Calculated properties

CdSb$_{2}$TiS$_{6}$ (space group No. 146) by SevenNet-l3i5 (machine-learned potential) => C11 53.30 GPa, C12 35.55 GPa, C13 20.17 GPa, C33 46.32 GPa, C44 2.69 GPa
TaI$_{4}$ (space group No. 124) by MACE-MPA-0 (machine-learned potential) => C11 8.76 GPa, C12 -1.38 GPa, C13 1.54 GPa, C33 84.96 GPa, C44 -0.16 GPa
B2 TiAu (space group Pm-3m) by MACE-MPA-0 (machine-learned potential) => C11 123.0 GPa, C12 124.0 GPa, C44 70.74 GPa
ZnPbSSe (space group No. 156) by PET-OMAD-S (machine-learned potential) => C11 58.34 GPa, C12 28.33 GPa, C13 28.10 GPa, C33 66.97 GPa, C44 -22.09 GPa
Ni2AgSn (space group F-43m) by RPBE (remark: doubtful: the cell is unstable against strain in DFT) => C11 112.4 GPa, C12 126.8 GPa, C44 63.76 GPa
AgCu$_{2}$Ni (space group No. 216) by SevenNet-0 (machine-learned potential) => C11 119.9 GPa, C12 138.9 GPa, C44 50.82 GPa
beta-Ti by LDA (remark: doubtful: the cell is unstable against strain in DFT) => C11 110.9 GPa, C12 126.7 GPa, C44 33.89 GPa
K$_{5}$AuCS (space group No. 160) by SevenNet-0 (machine-learned potential) => C11 18.33 GPa, C12 8.94 GPa, C13 0.07 GPa, C33 0.80 GPa, C44 0.01 GPa
Ba$_{2}$LaSbS$_{6}$ (space group No. 225) by PET-OMAD-S (machine-learned potential) => C11 116.1 GPa, C12 27.56 GPa, C44 -77.55 GPa
ZrSnSe$_{4}$ (space group No. 82) by MACE-MPA-0 (machine-learned potential) (remark: doubtful: it relaxed to a cell whose proportions differ from the given one's by over 8%) => C11 14.00 GPa, C12 0.05 GPa, C13 4.47 GPa, C33 9.18 GPa, C44 -1.62 GPa
PbZn$_{4}$S$_{4}$Se (space group No. 160) by MACE-MPA-0 (machine-learned potential) => C11 85.23 GPa, C12 38.85 GPa, C13 28.27 GPa, C33 99.49 GPa, C44 -31.20 GPa
B2 TiRh by GGA-PBE (remark: doubtful: the cell is unstable against strain in DFT) => C11 146.3 GPa, C12 209.3 GPa, C44 60.26 GPa
V$_{2}$Se$_{5}$ (space group No. 139) by PET-MAD-S 1.6 (machine-learned potential) => C11 76.40 GPa, C12 92.08 GPa, C13 20.54 GPa, C33 51.43 GPa, C44 11.46 GPa
LaScO$_{3}$ (space group No. 156) by MACE-MPA-0 (machine-learned potential) => C11 152.2 GPa, C12 132.8 GPa, C13 62.10 GPa, C33 117.6 GPa, C44 45.14 GPa
Sc$_{2}$BN$_{3}$ (space group No. 164) by SevenNet-l3i5 (machine-learned potential) => C11 149.3 GPa, C12 323.2 GPa, C13 116.5 GPa, C33 365.6 GPa, C44 -6.55 GPa
Ga$_{2}$NSb (space group No. 115) by PET-OMAD-S (machine-learned potential) (remark: doubtful: the cell is unstable against strain in DFT) => C11 74.08 GPa, C12 111.5 GPa, C13 72.37 GPa, C33 113.0 GPa, C44 37.07 GPa
PbZnO$_{2}$ (space group No. 156), at 0.5 gigapascals by GGA-PBE => C11 122.6 GPa, C12 58.16 GPa, C13 47.75 GPa, C33 107.1 GPa, C44 -15.67 GPa
ZnSn$_{3}$O$_{4}$ (space group No. 107) by PBE+U+D3(BJ)-ATM (remark: doubtful: the cell is unstable against strain in DFT) => C11 161.9 GPa, C12 -1.42 GPa, C13 8.27 GPa, C33 32.47 GPa, C44 4.29 GPa
RhNiAl$_{2}$ (space group No. 123) by PET-OMat-S (machine-learned potential) => C11 289.9 GPa, C12 69.52 GPa, C13 147.3 GPa, C33 233.6 GPa, C44 111.5 GPa
CoCdSi$_{2}$As$_{2}$ (space group No. 160) by SevenNet-l3i5 (machine-learned potential) => C11 136.5 GPa, C12 102.8 GPa, C13 58.42 GPa, C33 85.47 GPa, C44 -1.00 GPa
SrCaZr2O6 (space group P4/mmm) by MACE-MPA-0 (machine-learned potential) => C11 319.0 GPa, C12 80.90 GPa, C13 77.76 GPa, C33 322.0 GPa, C44 -5.99 GPa
ZrSi$_{5}$C$_{6}$ (space group No. 156) by GGA-PBE (remark: doubtful: the cell is unstable against strain in DFT) => C11 392.7 GPa, C12 95.92 GPa, C13 71.00 GPa, C33 452.4 GPa, C44 -1992 GPa
Ca$_{6}$AgIn (space group No. 187) by GGA-PBEsol => C11 32.04 GPa, C12 26.67 GPa, C13 15.99 GPa, C33 48.31 GPa, C44 -6.78 GPa
CoPtCu4 (space group R-3m) by MACE-MPA-0 (machine-learned potential) => C11 80.90 GPa, C12 93.27 GPa, C13 94.56 GPa, C33 123.1 GPa, C44 17.94 GPa
D03 Fe3Ga (space group Fm-3m) by r²SCAN (remark: doubtful: the run may have ended in a false, metastable or unconverged electronic or spin state) => C11 36.77 GPa, C12 218.3 GPa, C44 52.83 GPa
CdGePSb (space group No. 160) by PET-OMAD-S (machine-learned potential) => C11 38.37 GPa, C12 71.48 GPa, C13 36.94 GPa, C33 91.00 GPa, C44 19.11 GPa
ω-Nb (space group P6/mmm) by GFN1-xTB (tight binding) => C11 88.81 GPa, C12 96.39 GPa, C13 49.40 GPa, C33 256.9 GPa, C44 -16.96 GPa
ZrSiCSn (space group No. 156) by PET-OMat-S (machine-learned potential) (remark: doubtful: the cell's symmetry or starting geometry may have kept it from a lower structure) => C11 130.0 GPa, C12 63.92 GPa, C13 50.37 GPa, C33 245.1 GPa, C44 -42.37 GPa
NbSi$_{7}$C$_{8}$ (space group No. 156) by PET-OMAD-S (machine-learned potential) => C11 419.3 GPa, C12 105.4 GPa, C13 88.01 GPa, C33 475.7 GPa, C44 -342.2 GPa
ZnTaN$_{2}$ (space group No. 187) by PET-OMat-S (machine-learned potential) => C11 452.9 GPa, C12 142.5 GPa, C13 47.68 GPa, C33 542.0 GPa, C44 -80.70 GPa
Na2S (space group P63/mmc) by GGA-PBE => C11 48.72 GPa, C12 48.50 GPa, C13 14.37 GPa, C33 29.00 GPa, C44 17.89 GPa
In (space group I4/mmm) by SevenNet-0 (machine-learned potential) (remark: doubtful) => C11 30.41 GPa, C12 30.87 GPa, C13 29.33 GPa, C33 31.92 GPa, C44 -0.27 GPa; vs measured: C11 44.5 GPa (single crystal, 293 K), C12 40.06 GPa (tetragonal, single crystal, 300 K, adiabatic), C13 41.2 GPa (tetragonal, single crystal), C33 44.4 GPa (single crystal, 293 K), C44 6.55 GPa (single crystal, 293 K)